Calculated properties

At the GGA-PBEsol level, a Ge-on-Al substitution (Ge_{Al}) (4-fold site) in brownmillerite-type Ca₂Al₂O₅ (substitution level 1/8) shows a substitution energy of 5.0 eV. According to HSE, a Sc-on-Nb substitution (Sc_{Nb}) in η-carbide Nb₃Cr₃C (substitution level 1/12) has a substitution energy of 0.9 eV. At the AM05 level, Te substituting for P in CrCoP [Pnma] (1 in 8) (remark: doubtful: it includes the strain energy of another functional's geometry) shows a substitution energy of 3.6 eV. At the r²SCAN level, a Zn-on-Al substitution (Zn_{Al}) (next to 3 As and 1 P) in Ga₅Al₃P₆As₂ [Cm] (substitution level 1/6) shows a substitution energy of 1.3 eV. According to r²SCAN, Ag substituting for Pd (next to 8 Pd and 4 Te) in Pd5Au2Te [C2/m] (1 in 20) has a substitution energy of 0.1 eV. At the r²SCAN level, a Li-on-Ca substitution (Li_{Ca}) (site 2 of 2) in Ca₃As₂P [P-62m] (substitution level 1/18) shows a substitution energy of 2.1 eV. At the r2SCAN+D3(BJ) level, a Bi-on-Te substitution (Bi_{Te}) (site 1 of 2) in TiTe₂ [P6₃mc] (substitution level 1/16) shows a substitution energy of 1.4 eV. At the mBEEF level, an I-on-Te substitution (I_{Te}) (site 3 of 4) in Hg₂Zn₃SeTe₄ [Cm] (substitution level 1/12) (remark: doubtful: it includes the strain energy of another functional's geometry) shows a substitution energy of 0.8 eV. According to GGA-PBEsol, an Au-on-Mg substitution (Au_{Mg}) in MgLaNO [Pmc2₁] (substitution level 1/8) (remark: doubtful) has a substitution energy of 3.0 eV. According to PET-OMAD-S (machine-learned potential), Cd substituting for In in Ti5In2Bi [I4/mmm] (1 in 8) has a substitution energy of 0.2 eV. At the MS1 level, a Nb-on-Ti substitution (Nb_{Ti}) (site 3 of 3) in HfTi₃Al₂C₂ [P3m1] (substitution level 1/12) shows a substitution energy of 0.2 eV. According to HSE, a P-on-In substitution (P_{In}) in corundum-type In₂O₃ [R-3c] (substitution level 1/16) (remark: doubtful: it includes the strain energy of another functional's geometry) has a substitution energy of 1.9 eV. According to r²SCAN, Pb substituting for Ga (next to 1 As and 3 Sb) in In5Ga2AsSb6 [Cm] (1 in 6) (remark: doubtful) has a substitution energy of 0.7 eV. At the r²SCAN level, a W-on-Al substitution (W_{Al}) in TaCo₂Al [Fm-3m] (substitution level 1/8) shows a substitution energy of 2.1 eV. At the GAM level, a Si-on-O substitution (Si_{O}) (next to 1 Ir) in Ba₂IrO₄ [I4/mmm] (substitution level 1/20) (remark: doubtful: it includes the strain energy of another functional's geometry) shows a substitution energy of 5.9 eV. According to SevenNet-0 (machine-learned potential), P substituting for Pd in kotulskite (PdTe) [P63/mmc] (1 in 16) has a substitution energy of 1.3 eV. At the HSE level, Zn substituting for Ga (site 2 of 3) in Ca2Pd3AuGa4 [C222] (1 in 12) (remark: doubtful: it includes the strain energy of another functional's geometry) shows a substitution energy of 0.2 eV. According to r2SCAN+rVV10, a Se-on-Ti substitution (Se_{Ti}) in ramsdellite-type TiO₂ (substitution level 1/8) has a substitution energy of 8.4 eV. At the rev-vdW-DF2 level, Hf substituting for Ti (site 2 of 3) in MgTi5Ni6 [C2/m] (1 in 10) (remark: doubtful: it includes the strain energy of another functional's geometry) shows a substitution energy of 0.0 eV. According to LDA, Cu substituting for Ge in chalcopyrite ZnGeP2 [I-42d] (1 in 8) (remark: doubtful: it includes the strain energy of another functional's geometry) has a substitution energy of 1.6 eV. At the rVV10 level, a Te-on-Cl substitution (Te_{Cl}) (2-fold site) in NbCl₃I [C2/m] (substitution level 1/18) shows a substitution energy of 2.3 eV. According to r²SCAN, a Ta-on-Sc substitution (Ta_{Sc}) (site 2 of 3) in LaSc₃Zn₄ [P4/mmm] (substitution level 1/12) has a substitution energy of 2.0 eV. According to GGA-PBEsol, Y substituting for Pb in PbO2 [Pnma] (1 in 8) has a substitution energy of -5.3 eV. At the PET-OMat-S (machine-learned potential) level, a Ni-on-Ga substitution (Ni_{Ga}) in Cr₂GaC MAX phase (substitution level 1/8) shows a substitution energy of 0.7 eV.